According to r²SCAN+rVV10, K3Ce3HfSe8 [R-3m] has a sizes of spin moments (with spin-orbit coupling, Ce) of 1.00 μB and a net spin moment (with spin-orbit coupling) of 2.97 μB per formula unit.
According to r2SCAN meta-GGA, monoclinic Pd2 Pt5 Rh5 [C2/m] has a sizes of spin moments (with spin-orbit coupling, Rh) of 0.74 μB, a sizes of spin moments (with spin-orbit coupling, Pd) of 0.35 μB and a net spin moment (with spin-orbit coupling) of 5.62 μB per formula unit.
At the r²SCAN+U level, trigonal Cd1 Cl6 In1 Np1 [P-31c] shows a sizes of spin moments (with spin-orbit coupling, Np) of 3.58 μB and a net spin moment (with spin-orbit coupling) of 3.88 μB per formula unit.
At the r²SCAN+U level, NiCrTeO6 [P-31c] shows a sizes of spin moments (with spin-orbit coupling, Ni) of 1.74 μB and a sizes of spin moments (with spin-orbit coupling, Cr) of 1.76 μB.
According to r2SCAN meta-GGA, Fr2RbRuF6 [Fm-3m] has a sizes of spin moments (with spin-orbit coupling, Ru) of 0.64 μB and a net spin moment (with spin-orbit coupling) of 0.99 μB per formula unit.
According to r²SCAN+U, CsRbNpCl6 [P-31c] has a sizes of spin moments (with spin-orbit coupling, Np) of 2.73 μB and a net spin moment (with spin-orbit coupling) of 2.87 μB per formula unit.
According to r2SCAN meta-GGA, cubic Au1 Pt1 Ti6 [Pm-3] has a sizes of spin moments (with spin-orbit coupling, Ti) of 0.28 μB.
At the r²SCAN+U level, monoclinic Cl5 Cu1 Pu1 Rb1 [C2/c] shows a sizes of spin moments (with spin-orbit coupling, Pu) of 4.58 μB and a net spin moment (with spin-orbit coupling) of 4.86 μB per formula unit.
According to r2SCAN meta-GGA, tetragonal Ca2 Fe1 Ge3 Pt4 [P-4m2] has a sizes of spin moments (with spin-orbit coupling, Fe) of 3.16 μB and a net spin moment (with spin-orbit coupling) of 2.94 μB per formula unit.
According to r²SCAN+U, monoclinic Cl5 K1 U1 [C2/c] has a sizes of spin moments (with spin-orbit coupling, U) of 1.73 μB.
At the r2SCAN meta-GGA level, CoSn4 [P4/mmm] shows a sizes of spin moments (with spin-orbit coupling, Co) of 0.91 μB.
According to r²SCAN+rVV10, rhombohedral Hg1 Mn1 Se2 [R-3m] has a sizes of spin moments (with spin-orbit coupling, Mn) of 3.27 μB and a net spin moment (with spin-orbit coupling) of 3.01 μB per formula unit.
According to r²SCAN+rVV10, orthorhombic Cs1 Pa2 S5 [Immm] has a sizes of spin moments (with spin-orbit coupling, Pa) of 0.41 μB and a net spin moment (with spin-orbit coupling) of 0.90 μB per formula unit.
At the r2SCAN meta-GGA level, La3CoSn3 [C2/m] shows a sizes of spin moments (with spin-orbit coupling, Co) of 1.82 μB.
According to r²SCAN+U+rVV10, cubic Br6 Ni1 Tl2 [Fm-3m] has a sizes of spin moments (with spin-orbit coupling, Ni) of 1.04 μB and a net spin moment (with spin-orbit coupling) of 0.36 μB per formula unit.
At the r2SCAN meta-GGA level, tetragonal Au12 Cr1 Cu3 [P4/mmm] shows a sizes of spin moments (with spin-orbit coupling, Cr) of 3.86 μB and a net spin moment (with spin-orbit coupling) of 4.53 μB per formula unit.
According to r2SCAN meta-GGA, Ni3Ir [Pnma] has a sizes of spin moments (with spin-orbit coupling, Ir) of 0.41 μB and a net spin moment (with spin-orbit coupling) of 2.59 μB per formula unit.
According to r²SCAN+U, monoclinic Ca2 Mo1 O6 W1 [C2/m] has a sizes of spin moments (with spin-orbit coupling, W) of 0.36 μB, a sizes of spin moments (with spin-orbit coupling, Mo) of 1.64 μB and a net spin moment (with spin-orbit coupling) of 2.02 μB per formula unit.
According to r²SCAN+rVV10, orthorhombic Co1 Gd5 Sb2 [Pnma] has a sizes of spin moments (with spin-orbit coupling, Co) of 1.31 μB and a net spin moment (with spin-orbit coupling) of 38.63 μB per formula unit.
At the r²SCAN+U level, CaAc2VO6 [P21/c] shows a sizes of spin moments (with spin-orbit coupling, V) of 0.78 μB.
According to r2SCAN meta-GGA, tetragonal Ce4CmO10 [I4/mmm] has a sizes of spin moments (with spin-orbit coupling, Cm) of 5.57 μB.
According to r²SCAN+U+rVV10, monoclinic Br8 Fe2 Mn1 Tl1 [Cm] has a sizes of spin moments (with spin-orbit coupling, Mn) of 4.46 μB and a net spin moment (with spin-orbit coupling) of 3.99 μB per formula unit.
According to r2SCAN meta-GGA, tetragonal Au2 Mn1 Rh1 [I-4m2] has a sizes of spin moments (with spin-orbit coupling, Mn) of 4.16 μB.
At the r²SCAN+rVV10 level, CsHgRuBr6 [C2] shows a sizes of spin moments (with spin-orbit coupling, Ru) of 0.74 μB and a net spin moment (with spin-orbit coupling) of 0.99 μB per formula unit.